{"formula": "O vacancy near the interface of HfO2/SiO2 on the Si(110) substrate", "case": "1.0 Å into the amorphous SiO2 from interface 2, the first interface of SiO2 with HfO2, at a site bonded to 2 Hf + 1 Si", "xc": "TASK", "remark": "one site in one model; one charge is only metastable; the same calculation in HSE06 missed its lab check", "thermodynamic transition level ε(+1/0) relative to the Si valence band maximum [eV]": -0.70}
{"formula": "near-interface H interstitial in SiO2/Si(110)", "case": "1.5 Å on the Si side of interface 1, coordinated by 2 Si at charge +1 and by 1 Si at charge -1", "xc": "HISS", "remark": "one site in one model; its depth differs with its charge; the same calculation in HSE06 missed its lab check", "thermodynamic transition level ε(+1/-1) relative to the Si valence band maximum [eV]": 1.29}
{"formula": "interstitial H near the interface of Al2O3 on Si(001)", "case": "1.5 Å into the amorphous Al2O3 from interface 2, the lower (001) face of Si against Al2O3, bonded to 1 O at charge +1, bonded to 1 Si at charge -1", "xc": "DFT (r2SCAN)", "remark": "one site in one model; its depth differs with its charge; the same calculation in HSE06 missed its lab check", "thermodynamic transition level ε(+1/-1) relative to the Si valence band maximum [eV]": 0.63}
{"formula": "a Si vacancy near the interface of Si3N4 on Si(001)", "case": "3.8 Å into the Si from interface 2, at a site bonded to 4 Si", "xc": "hybrid DFT (HSE06)", "remark": "one site in one model; one charge is only metastable; includes a wider rearrangement of the stack; not converged with the cell's size; this method missed its lab check", "thermodynamic transition level ε(+1/0) relative to the Si valence band maximum [eV]": -0.04, "EC − Et (+1/0, Si) [eV]": 1.16, "+1/0 trap level above the valence band edge of amorphous Si3N4 [eV]": 1.37, "E_CBM(a-Si3N4) − ε(+1/0) [eV]": 3.07}